DFT results

Compound; Space group; System; Functional; Remark; Result
a-Al₂O₃ (7.2 F/nm²); -; "Cl atom (bonded to Ti, and to Al of the surface; Cl-Ti 2.37 Å, Cl-surface Al 2.51 Å) of intact adsorbed TiCl4, at a coverage of 0.90/nm²"; r2SCAN on r2SCAN+rVV10 geometries; "one small patch, and a learned potential made the glass; the surface is metastable, as it has a lower form; partly dissociated, with a bond stretched by over 18%; a bond of the surface opens"; "Bader effective charge of chlorine in the ground state -0.67 e; Bader charge of Cl with the core hole (hole charge included) 0.02 e; number of electrons gained by the adsorbate on core-hole formation from Bader analysis, which overestimates the charge transfer 0.16"
α-cristobalite SiO₂(101) surface with 4.9 single silanol groups per nm²; -; "Hf atom (in Cl2HfO; bonded to O and 2 Cl, and to 2 O of the surface) of the adsorbed product of the step O-HfCl3* + O → O-HfOCl2* + Cl (earlier: HfCl4 binds at O-H and loses Cl as HCl), at a coverage of 0.61/nm²"; r2SCAN ΔSCF on r2SCAN+rVV10 geometries; "not checked against measurements; the product may have lower forms; less sure, as electrons probably drifted into a level that the hole pulls down; less sure for a transition metal in a compound"; "XPS chemical shift of Hf 4f7/2 vs. Hf bonded to 4 Cl in HfCl₄(g) -1.18 eV; final-state term of ΔBE(Hf 4f7/2) vs. gas-phase HfCl₄ (reference Hf bonded to 4 Cl) -0.52 eV"
Ru; P6₃/mmc, hexagonal; uniaxial deformation normal to the (101̄0) planes, Poisson effect suppressed; r²SCAN; past the first instability in r2SCAN; "tension-positive in-plane direct stress along [1̄21̄0] at the highest stress reached 18.9 GPa; tension-positive in-plane direct stress at right angles to [1̄21̄0] at the highest stress reached 25.7 GPa; min. Ru-Ru distance at max. stress (neighbors defined at zero strain) 2.68 Å; largest separation of initially neighboring ruthenium atoms at the highest stress reached 3.11 Å"
SiH₄ on a (2×1)-O overlayer at threefold hollows on Mo(110), θ_O = 1/2 ML; -; coverage 0.89 per nm², reacted: split into SiH3 (on O) and H (on Mo), 1 Si-H bond opened; vdW-DF2; "not checked against measurements; other products may be lower"; E_ads for reactive adsorption from the gas phase (negative if exothermic) -0.87 eV
the reaction COH* → CO* + H* on Si-terminated tetragonal WSi2(112); -; -; r2SCAN+rVV10//rev-vdW-DF2; the same calculation in rev-vdW-DF2 missed its lab check; barrier height from the adsorbed reactant to the transition state 0.88 eV
O vacancy in the vicinity of the a-In₃GaZn₂O₈/a-Al₂O₃ interface; -; 4.2 Å from interface 2 in a-Al₂O₃, coordinated by 3 Al; HSE06; "one site in one model; one charge is only metastable; this method missed its lab check"; "defect level (+1/0) above E_V of a-In₃GaZn₂O₈ 3.26 eV; energy from the +1/0 transition level up to the amorphous In₃GaZn₂O₈ CBM -1.00 eV; defect level (+1/0) above E_V of a-Al₂O₃ 3.56 eV; energy from the +1/0 transition level up to the amorphous Al₂O₃ CBM 1.88 eV"
surface step NbBr₅* + H* ⟶ NbBr₄* + HBr* on NbSi₂(101̄2) terminated by Si; -; -; RPBE//rev-vdW-DF2; "a lower path, on which other bonds change too, may exist; probably too high; only an estimate, as no saddle converged; further bonds break past the saddle"; barrier height from the separately adsorbed reactants 1.37 eV
gas-phase dissociative electron attachment e⁻ + Si(vinyl)F → Si(vinyl) + F⁻; -; -; r2SCAN-D4//ωB97X-D3(BJ); not checked against measurements; minimum energy thermochemically required for the reaction at 0 K 2.82 eV
amorphous InGaZnO4 of low density (5.24 g/cm³); -; "O atom (bonded to 1 In and 2 Ga; 2.90 Å from the defect) at interstitial H (charge -1; as H on metal; nearest metals Zn at 1.8 Å, In at 1.9 Å, In at 2.8 Å, Ga at 2.8 Å and In at 3.1 Å)"; r²SCAN; "such values missed their lab check; a learned potential made the glass; usually not the lowest form at this charge; the sign means little, as η is near 1"; "¹⁷O C_Q -5.98 MHz; electric field gradient asymmetry parameter 0.95"
the reaction WCl5* + Al* → WCl4* + AlCl* on W(110); -; -; harmonic transition-state theory on rev-vdW-DF2; "this method missed its lab check on barriers; only an estimate, as no saddle converged"; "log10 of the forward rate constant in s⁻¹ at 200 °C, per site at unit coverages 11.9; log10 of the forward rate constant in s⁻¹ at 300 °C, per site at unit coverages 12.0; log10 of the forward rate constant in s⁻¹ at 400 °C, per site at unit coverages 12.1; 300 °C reverse rate constant per site at unit coverages, log10(k/s⁻¹) 5.2"
CH₂C* → CH₂* + C* on Pt(111); -; -; harmonic transition-state theory on r2SCAN+rVV10//rev-vdW-DF2; the same calculation in rev-vdW-DF2 missed its lab check on barriers; "log10 of the forward rate coefficient in s⁻¹ at 200 °C -8.3; log10 of the forward rate coefficient in s⁻¹ at 300 °C -4.5; log10 of the forward rate coefficient in s⁻¹ at 400 °C -1.9; 300 °C reverse rate constant per site at unit coverages, log10(k/s⁻¹) -0.3"
surface reaction Al(N(CH₃)₂)F₂(ads) → AlF₂(ads) + N(CH₃)₂(ads) on RhAl(110), Al/Rh-terminated; -; -; rev-vdW-DF2; this method missed its lab check; "barrier height from the adsorbed reactant to the transition state 0.78 eV; E_a,app (from the gas-phase reactant) -1.63 eV"
the gas-phase ion-pair formation e⁻ + VO(OiPr)3 → VO(OiPr)2⁻ + OiPr⁺ (rearranged) + e⁻; -; -; ωB97M-V//ωB97X-D3(BJ); not checked against measurements; minimum energy thermochemically required for the reaction at 0 K 7.75 eV
gaseous VO(NH2)2⁺; -; singlet, cation of: diamidooxovanadium; ωB97X-D3(BJ); -; "charge on the V atom from Hirshfeld population analysis (HPA) 0.90 e; charge on the O atom from Hirshfeld population analysis (HPA) -0.18 e; Hirshfeld charge on each NH2 ligand 0.14 e"
decomposition of surface-bound Mo(PF₃)₅ to surface-bound Mo(PF₃)₄ and PF₃ on silicon-terminated Mo₃Si(110); -; -; RPBE//rev-vdW-DF2; "this method puts whole depositions too far uphill; a ligand is bound by another atom than usual"; reaction energy for separately adsorbed reactants and products -1.93 eV
amorphous 4:1:1 indium-gallium-zinc oxide; -; 12 Ga atoms, undefected host, quenched structure no. 4; LAK on r2SCAN geometries; "such values missed their lab check; a learned potential made the glass"; "site-averaged absolute value of C_Q for ⁷¹Ga (all Ga sites) 16.0 MHz; magnitude of the ⁷¹Ga quadrupole coupling constant C_Q averaged over the 3 atoms with 4 O nearest neighbors 23.8 MHz; magnitude of the ⁷¹Ga quadrupole coupling constant C_Q averaged over the 6 atoms with 5 O nearest neighbors 12.3 MHz; magnitude of the ⁷¹Ga quadrupole coupling constant C_Q averaged over the 3 atoms with 6 O nearest neighbors 15.8 MHz"